Computed values

With HSE06, we obtain for Sn₂ZnCdSb₄ (#82) a calculated smallest direct gap of 0.280 eV.

With MN12-SX, we obtain for alpha-germanium telluride (#160) a calculated smallest direct gap of 1.716 eV.